We ran r2SCAN+rVV10//rev-vdW-DF2 on NH<sub>3</sub>(a) → NH<sub>2</sub>(a) + H(a) on the Al-terminated (110) face of Al<sub>3</sub>Ti (remark: the same calculation in rev-vdW-DF2 missed its lab check) and found that its energy barrier for the surface reaction from the adsorbed initial state is 1.28 eV and its apparent activation energy relative to the gas-phase reactant is 0.36 eV.
When the reaction H2* → 2 H* on Al/Ni-terminated NiAl(110) precovered with 8.5 Cl per nm² (0.94 nm² cell) is calculated with RPBE//rev-vdW-DF2, the energy barrier for the surface reaction from the adsorbed initial state is 0.95 eV, the reverse E<sub>a</sub> relative to isolated adsorbed products is 0.17 eV, the apparent activation energy relative to the gas-phase reactant is 0.96 eV and the change in transition-state energy from the clean surface, with both energies relative to the gas is 0.57 eV.
We ran rev-vdW-DF2 on the reaction SiCl3N(CH3)2* → SiCl2N(CH3)2* + Cl* on Si/Ti-terminated C54-TiSi2(131) (axes a < b < c) (remark: this method missed its lab check) and found that its energy barrier for the surface reaction from the adsorbed initial state is 0.13 eV and its apparent activation energy relative to the gas-phase reactant is -1.06 eV.
When the reaction Rh(CH2CHCHCH2)(Cp)* → Rh(cyclo[CCHCHCHCH])(CH2CHCHCH2)* + H* on Rh(111) is calculated with RPBE//rev-vdW-DF2, the energy barrier for the surface reaction from the adsorbed initial state is 0.69 eV and the apparent activation energy relative to the gas-phase reactant is 0.12 eV.
We ran RPBE//rev-vdW-DF2 on HCO(a) → CH(a) + O(a) on the Si-terminated (110) face of Mo<sub>3</sub>Si and found that its energy barrier for the surface reaction from the adsorbed initial state is 0.44 eV.
We ran rev-vdW-DF2 on the reaction Hf(NH2)Cl4* → Hf(NH2)Cl3* + Cl* on Hf/N-terminated HfN(100) (remark: this method missed its lab check; the program warned about an electronic state) and found that its energy barrier for the surface reaction from the adsorbed initial state is 0.70 eV.
When the reaction SiBrCl* → SiBr* + Cl* on Si-terminated tetragonal MoSi2(112) is calculated with optB88-vdW//rev-vdW-DF2 (remark: the same calculation in rev-vdW-DF2 missed its lab check), the energy barrier for the surface reaction from the adsorbed initial state is 0.31 eV.
When CH<sub>2</sub>OH(ads) → CH<sub>2</sub>(ads) + OH(ads) on NbSi<sub>2</sub>(10-12) with Si termination is calculated with rev-vdW-DF2 (remark: this method missed its lab check), the energy barrier for the surface reaction from the adsorbed initial state is 0.76 eV.